Simulation summary

CH2C on Cu(111) was studied in rev-vdW-DF2, where its shortest bond from adsorbate C to surface Cu equals 1.94 Å, its C-C bond length within the adsorbate equals 1.35 Å and its C-H bond length within the adsorbate equals 1.10 Å.